With r²SCAN, we obtain for AuNb [P4/nmm] an average nearest-neighbor distance of 2.842 Å, an a of 3.400 Å, a c-axis lattice parameter of 12.29 Å and an average distance from the Au site to the atoms in its nearest-neighbour shell of 2.964 Å.

Calculations on Ca2PbSn5 [Pmmm] (+1.5% shear strain between [100] and [001]) with PBEsol yield an average nearest-neighbor distance of 3.301 Å, a distance from tin to the closest atom in its first coordination shell of 3.286 Å and a distance from Sn to its farthest first-shell neighbor of 3.394 Å.

With r²SCAN, we obtain for Au3Y3Sb4 [I-43d] (ε_biax = +2.4% in the (001) plane, all other strains zero) an average nearest-neighbor distance of 2.889 Å, a distance from antimony to the closest atom in its first coordination shell of 2.807 Å and a distance from Sb to its farthest first-shell neighbor of 2.831 Å.

With PBE, we obtain for a sheet of Ta3Se4S2 an average nearest-neighbor distance of 2.533 Å, a vertical height h between the lowest and highest atoms of 3.351 Å, an a of 5.992 Å, a cell length b of 10.38 Å and a mean bond length between the Ta site and its 6 nearest neighbours of 2.568 Å.

Calculations on Cu8PdMg3 [P-4m2] (shear strain of +6.75% between the [100] and [001] directions) with PBEsol yield an average nearest-neighbor distance of 2.504 Å, a distance from copper to the closest atom in its first coordination shell of 2.371 Å and a distance from Cu to its farthest first-shell neighbor of 2.971 Å.

With PBE+D3(BJ), we obtain for NbSeTe [P3m1] (ε_biax = -3.6% in the (0001) plane, all other strains zero) an average nearest-neighbor distance of 2.649 Å, a distance from selenium to the closest atom in its first coordination shell of 2.572 Å and a distance from Se to its farthest first-shell neighbor of 2.591 Å.

With PBEsol, we obtain for a sheet of VPtSe4 (on the lattice of ZrPtSe4) an average nearest-neighbor distance of 2.499 Å, a vertical height h between the lowest and highest atoms of 2.874 Å and a mean bond length between the V site and its 6 nearest neighbours of 2.522 Å.

With PBEsol, we obtain for a sheet of FeCrO4 (+3% uniaxial strain in its plane, at right angles to a shortest lattice vector, other dimensions held) an average nearest-neighbor distance of 1.883 Å, a vertical height h between the lowest and highest atoms of 1.865 Å, a distance from iron to the closest atom in its first coordination shell of 1.877 Å and a distance from Fe to its farthest first-shell neighbor of 1.921 Å.

Calculations on LiRh [P-6m2] (on the lattice of LiPt) with PBE yield an average nearest-neighbor distance of 2.642 Å and a mean bond length between the Rh site and its 12 nearest neighbours of 2.701 Å.

Calculations on half-Heusler CoTiSb [F-43m] (ε_biax = -3% in the (111) plane, all other strains zero) with PBEsol yield an average nearest-neighbor distance of 2.453 Å, a distance from titanium to the closest atom in its first coordination shell of 2.448 Å and a distance from Ti to its farthest first-shell neighbor of 2.531 Å.

Calculations on HgSnSeTe [Pm] (ε_biax = +1.6% in the (100) plane, all other strains zero) with rVV10 yield an average nearest-neighbor distance of 2.946 Å, a distance from tellurium to the closest atom in its first coordination shell of 3.017 Å and a distance from Te to its farthest first-shell neighbor of 3.449 Å.

Calculations on TiZr2Hf3N6 [C2/m] (+3.6% strain along the [001] axis, no transverse cell relaxation) with r²SCAN yield an average nearest-neighbor distance of 2.236 Å, a distance from hafnium to the closest atom in its first coordination shell of 2.213 Å and a distance from Hf to its farthest first-shell neighbor of 2.344 Å.

Calculations on In3ScO6 [R3] (on the lattice of In3GaO6) with PBE yield an average nearest-neighbor distance of 2.097 Å and a mean bond length between the Sc site and its 6 nearest neighbours of 2.123 Å.

Calculations on TaBiCa2O6 [P4/mmm] (at the lattice parameters of Sr2BiTaO6) with PBE yield an average nearest-neighbor distance of 2.241 Å and a mean bond length between the Ca site and its 12 nearest neighbours of 3.031 Å.

With PBE, we obtain for CuW3 [P2/m] (at the lattice parameters of W3Ag) an average nearest-neighbor distance of 2.688 Å and a mean bond length between the Cu site and its 14 nearest neighbours of 2.959 Å.

With PBEsol, we obtain for SrS [Fm-3m] (at the lattice parameters of CaS) an average nearest-neighbor distance of 2.819 Å and a mean bond length between the Sr site and its 6 nearest neighbours of 2.819 Å.

Calculations on NiO [R-3m] (ε_biax = +3% in the (0001) plane, all other strains zero) with PBEsol yield an average nearest-neighbor distance of 2.103 Å, a distance from nickel to the closest atom in its first coordination shell of 2.103 Å and a distance from Ni to its farthest first-shell neighbor of 2.103 Å.

Calculations on TbAs [I4/mmm] (at the lattice parameters of TbP) with PBE yield an average nearest-neighbor distance of 2.845 Å and a mean bond length between the As site and its 6 nearest neighbours of 2.848 Å.

With r²SCAN, we obtain for La2Ti2O7 [Cmc21] (+3.6% shear strain between [010] and [100]) an average nearest-neighbor distance of 1.969 Å, a distance from lanthanum to the closest atom in its first coordination shell of 2.412 Å and a distance from La to its farthest first-shell neighbor of 3.100 Å.

With PBEsol, we obtain for PtIrSi2 [Pmc2_1] (shear strain of +1.8% between the [010] and [100] directions) an average nearest-neighbor distance of 2.402 Å, a distance from silicon to the closest atom in its first coordination shell of 2.390 Å and a distance from Si to its farthest first-shell neighbor of 2.841 Å.

Calculations on Ga2ZnNa6 [C2/m] (at the lattice parameters of Na6ZnSn2) with PBEsol yield an average nearest-neighbor distance of 2.928 Å and an average distance from the Ga site to the atoms in its nearest-neighbour shell of 2.458 Å.

Calculations on ScY2BN4 [Cm] (at the lattice parameters of Y2AlBN4) with PBE yield an average nearest-neighbor distance of 1.779 Å and a mean bond length between the Sc site and its 4 nearest neighbours of 2.061 Å.

Calculations on Ti2ZrBa3O9 [Cmm2] (ε_biax = +1.6% in the (100) plane, all other strains zero) with PBEsol yield an average nearest-neighbor distance of 2.124 Å, a distance from barium to the closest atom in its first coordination shell of 2.818 Å and a distance from Ba to its farthest first-shell neighbor of 3.032 Å.

With PBEsol, we obtain for Al2MgO4 spinel (ε_biax = -1.5% in the (001) plane, all other strains zero) an average nearest-neighbor distance of 1.905 Å, a distance from aluminum to the closest atom in its first coordination shell of 1.903 Å and a distance from Al to its farthest first-shell neighbor of 1.914 Å.

Calculations on MnNi [Pm-3m] (on the lattice of BeNi) with PBEsol yield an average nearest-neighbor distance of 2.237 Å and a mean bond length between the Mn site and its 8 nearest neighbours of 2.237 Å.

With PBEsol, we obtain for MnBaO3 [P6_3mc] (ε_biax = +1.5% in the (0001) plane, all other strains zero) an average nearest-neighbor distance of 2.083 Å, a distance from barium to the closest atom in its first coordination shell of 2.821 Å and a distance from Ba to its farthest first-shell neighbor of 3.630 Å.

With PBEsol, we obtain for WAl4C5 [R-3m] (at the lattice parameters of Zr4WC5) an average nearest-neighbor distance of 2.161 Å and a mean bond length between the Al site and its 6 nearest neighbours of 2.349 Å.

With PBE, we obtain for Cu2InGaSe4 [I-42m] (+2.25% uniaxial strain along [001], other dimensions held) an average nearest-neighbor distance of 2.491 Å, a distance from indium to the closest atom in its first coordination shell of 2.667 Å and a distance from In to its farthest first-shell neighbor of 2.667 Å.

Calculations on tetragonal AlNaH4 (ε_biax = -4.5% in the (001) plane, all other strains zero) with PBE yield an average nearest-neighbor distance of 1.736 Å, a distance from aluminum to the closest atom in its first coordination shell of 1.630 Å and a distance from Al to its farthest first-shell neighbor of 1.630 Å.

Calculations on ordered MgSn0.5Si0.5N2 [I-4] (ε_biax = +1.5% in the (100) plane, all other strains zero) with PBE yield an average nearest-neighbor distance of 1.913 Å, a distance from silicon to the closest atom in its first coordination shell of 1.787 Å and a distance from Si to its farthest first-shell neighbor of 1.788 Å.

Calculations on Sn2Cu3Ag3 [Pm] (ε_biax = +3% in the (001) plane, all other strains zero) with PBEsol yield an average nearest-neighbor distance of 2.755 Å, a distance from tin to the closest atom in its first coordination shell of 2.749 Å and a distance from Sn to its farthest first-shell neighbor of 3.089 Å.

With PBE, we obtain for Cd5Se2Te3 [R3m] (+3.38% shear strain between [1-100] and [11-20]) an average nearest-neighbor distance of 2.751 Å, a distance from selenium to the closest atom in its first coordination shell of 2.684 Å and a distance from Se to its farthest first-shell neighbor of 2.766 Å.